Computed values

Crystal	Symmetry	System	Method	Result
cubic perovskite BaZrO₃	-	+1.6% uniaxial deformation along [111], cell otherwise fixed	PET-OMAD-S (machine-learned potential)	strain energy 2.988 meV atom⁻¹; uniaxial normal stress (compression negative) 4.024 GPa
H₂HgSnO₄	Pmc2₁	+2% biaxial strain in (001), no Poisson relaxation	DFT (r2SCAN)	strain energy 5.258 meV atom⁻¹; half-trace of the in-plane stress tensor (compression negative) 4.114 GPa
ordered ZnSe₀.₅Te₀.₅	P3m1	(101̄0) biaxial strain, ε = +2%	DFT (PBE)	strain energy 5.543 meV atom⁻¹; half-trace of the in-plane stress tensor (compression negative) 1.760 GPa
InAlO₃	R3c	+2.25% biaxial strain in (0001), no Poisson relaxation	SevenNet-0 (machine-learned potential)	strain energy 14.73 meV atom⁻¹; half-trace of the in-plane stress tensor (compression negative) 9.444 GPa
Si₂CGe	P4̄m2	(001) biaxial strain, ε = -2%	PET-OMat-S (machine-learned potential)	strain energy 5.527 meV atom⁻¹; half-trace of the in-plane stress tensor (compression negative) -2.981 GPa
ScN	P6₃/mmc	sheared by +2.25% between the [0001] and [11̄00] axes	PET-MAD-S 1.6 (machine-learned potential)	strain energy 3.054 meV atom⁻¹; shear stress 3.191 GPa
Mg₂CdHgTe₄	Cm	(001) biaxial strain, ε = -0.75%	MACE-MPA-0 (machine-learned potential)	strain energy 0.581 meV atom⁻¹; half-trace of the in-plane stress tensor (compression negative) -0.348 GPa
pyrochlore Y₂Zr₂O₇	-	(001) biaxial strain, ε = -2.4%	DFT (PBEsol)	strain energy 16.81 meV atom⁻¹; half-trace of the in-plane stress tensor (compression negative) -8.906 GPa
Mo₃ReS₆Se₂	P3m1	(0001) biaxial strain, ε = +4.5%	PBE+D3(BJ)	strain energy 41.22 meV atom⁻¹; half-trace of the in-plane stress tensor (compression negative) 7.656 GPa
ScBN₂	Cm	+2% biaxial strain in (001), no Poisson relaxation	DFT (PBE)	strain energy 8.777 meV atom⁻¹; half-trace of the in-plane stress tensor (compression negative) 7.183 GPa
ZrOs₂	P6₃/mmc	+2.4% biaxial strain in (0001), no Poisson relaxation	PET-MAD-S 1.6 (machine-learned potential)	strain energy 35.25 meV atom⁻¹; half-trace of the in-plane stress tensor (compression negative) 13.14 GPa
MgH₄ZnO₄	P2/m	(100) biaxial strain, ε = +1.2%	PBE+D4	strain energy 1.418 meV atom⁻¹; half-trace of the in-plane stress tensor (compression negative) 2.255 GPa